Simulation summary

With r2SCAN, we obtain for the (001) surface of Cu2ZnHfS4 (I-42m) a surface formation energy of 0.35 J m-2.
With DD-r²SCANH with spin-orbit coupling, we obtain for cubic sodium mercury telluride Na$_2$HgTe (Fm-3m) an E$_g$^dir − E$_g$ (DD-r2SCANH) of 0.00 eV.
With r²SCAN+rVV10, we obtain for orthorhombic CuZn$_5$S$_5$I (Pmc2$_1$) a formation enthalpy of -0.81 eV per atom.
With RPBE, we obtain for a (001)-oriented orthorhombic Ti$_7$B$_4$O$_3$ surface (Immm) (slab: large) a RPBE adsorption energy of H of 0.15 eV.
Calculations on monoclinic LiCu$_2$SbO$_4$ (C2/c) with the study of doping limits (r²SCAN, against HSE06's band edges) yield an E$_F$ − E$_V$ at the p-type doping limit of -0.13 eV and an n-type Fermi-level limit below E$_C$ of -0.15 eV.
Calculations on fergusonite-type NdTaO$_4$ with G0W0 from r²SCAN (remark: 4f levels left out) yield a r2SCAN-based G0W0 direct–fundamental gap difference of 0.17 eV.
Calculations on triclinic Ta$_{48}$Ge$_{15}$Sb (P1) with PBEsol yield a theoretical E$_g$ of 0.00 eV.
With r2SCAN, we obtain for a (010)-oriented orthorhombic copper gallium aluminum telluride Cu$_2$GaAlTe$_4$ surface (Pmn2$_1$) an ionization potential (IP) of 4.68 eV.
With r²SCAN+rVV10, we obtain for the (001) surface of CsOsO4 (Pbcn) (remark: perhaps lowered by a distortion) a surface formation energy of 0.15 J m-2.
With r²SCAN+rVV10, we obtain for triclinic C$_{16}$H$_{19}$ (P-1) a V/N of 8.2 Å³ per atom.
With r²SCAN+U, we obtain for Sr39LaCu15HgO64 (P1) a magnetization M of 0.00 Bohr magnetons per atom.
Calculations on Mg4Ni4RuRh3In4 (P-43m) with r2SCAN yield a V/N of 15.0 Å³ per atom.